Simulation summary

| Formula | Space group | Case | Theory | Remark | Result |
|---|---|---|---|---|---|
| LaCePt8In2 | P-4m2, tetragonal | - | BEEF-vdW | doubtful: it includes the strain energy of another functional's geometry | excess enthalpy over a mechanical mixture of F-43m CePt4In and F-43m LaPt4In 2.042 meV per atom |
| ordered Mg0.25Zn0.75S | P-43m, cubic | As-for-S substitution, 1 out of 16 | PBEsol | - | energy of substitution 2.87 eV |
| Pt6Ni2Al | C2/m, monoclinic | - | r2SCAN | - | volume per atom 14.2 Å³/atom |
| Y2CuGa (110) surface | P4/mmm, tetragonal | film 4.9 angstroms in thickness | LDA | doubtful: it includes the strain energy of another functional's geometry | surface energy per unit area 1.22 J/m^2 |
| ScHf3Al8 | P3m1, trigonal | neutral Al vacancy defect (site 2 of 4), supercell size: 36 atoms, reference: pure elements | PBEsol | - | ΔE_f 2.07 eV |
| BaSi2 | P4332 | Au substituting for Si, 1 in 16 | optPBE-vdW | - | computed highest occupied to lowest unoccupied eigenvalue gap 0.000 eV |
| SrNi2Ge | P63/mmc, hexagonal | - | TM | - | D(E) averaged from about 0.4 eV below to about 0.4 eV above E_F 0.623 states/eV per atom |
| CoPt (001) surface | P4/nmm, tetragonal | film 14.4 angstroms in thickness | HSE06 | doubtful: it includes the strain energy of another functional's geometry | surface energy per unit area 0.66 J/m^2 |
| W2MoN3 | C2, monoclinic | neutral N vacancy defect, 36-atom host supercell | r2SCAN | - | average outward relaxation of the first-neighbor shell around the defect -0.024 angstrom; maximum displacement of a host atom from its unrelaxed position 0.097 angstrom |
| Co5Pt2Pd | R3m | - | r2SCAN+rVV10 | - | D(E) averaged from about 0.4 eV below to about 0.4 eV above E_F 0.895 states/eV per atom; spin polarisation near the Fermi level -66.99 %; largest atomic spin magnetic moment 2.115 Bohr magnetons |
| RuPt5 | Amm2 | - | r2SCAN | doubtful: a missing or small moment may come from starting with too little spin, or none | enthalpy of formation 0.09 eV/atom |
| AgSbH4F2 | I4/mmm, tetragonal | - | HLE17 | - | D(E) averaged from about 0.4 eV below to about 0.4 eV above E_F 0.070 states/eV per atom |
| La3YTe4O4 | C2 | - | r2SCAN+rVV10 | - | computed band gap 0.00 eV |
| MgGd3AlS7 | P63, hexagonal | neutral Mg-on-Gd antisite, 24-atom host supercell | PBEsol | - | average outward relaxation of the first-neighbor shell around the defect 0.048 angstrom; maximum displacement of a host atom from its unrelaxed position 0.389 angstrom |
| VWTaC3 | P3m1, trigonal | - | HSE06 | - | computed band gap 0.00 eV |
| Ga4Al4Te3Se5 | P3m1 | As substituting for Te (site 1 of 3), 1 in 9 | r2SCAN+D3(BJ) | - | unit-cell edge length a 3.860 angstrom; cell length c 32.85 angstrom; mean dopant–neighbour distance over the 3 closest atoms 2.417 angstrom; volume change per atom -1.609 % |
| InGa5P6 | Pm, monoclinic | neutral Ga-on-P antisite (site 1 of 6), supercell size: 24 atoms, reference: pure elements | PBEsol | - | ΔE_f 2.16 eV |
| Cd2HgTe3 (010) surface | Imm2, orthorhombic | film 20.7 angstroms in thickness | MS-PBEl | - | IP 4.99 eV |
| IrCo2Ag | R-3m | Ni substituting for Co (next to 9 Co and 3 Ir), 6.25% Ni | LDA | - | D(E) averaged from about 0.4 eV below to about 0.4 eV above E_F 1.017 states/eV per atom; spin polarisation near the Fermi level -39.17 %; cell spin magnetic moment 24.38 Bohr magnetons; largest atomic spin magnetic moment 1.679 Bohr magnetons |
| Ca3Ga2Ge4 (010) surface | C2/m, monoclinic | film 8.2 angstroms in thickness | LDA | doubtful: it includes the strain energy of another functional's geometry | surface energy per unit area 1.00 J/m^2 |
| LaAu2Ag2 (100) surface | I4/mmm, tetragonal | film 10.0 angstroms in thickness | SevenNet-0 (machine-learned potential) | - | surface energy per unit area 0.86 J/m^2 |
| BaNiAuP (100) surface | P4/nmm, tetragonal | film 3.9 angstroms in thickness | HISS | doubtful: it includes the strain energy of another functional's geometry | surface energy per unit area 0.67 J/m^2 |
| PdGeS2Te | C2/m, monoclinic | - | mBEEF | doubtful: it includes the strain energy of another functional's geometry | enthalpy of formation -0.37 eV/atom |
| La2Pd6Sn | P-3m1 | (10-10) surface, 9.9 Å film | PET-OMAD-S (machine-learned potential) | - | surface energy per unit area 1.16 J/m^2 |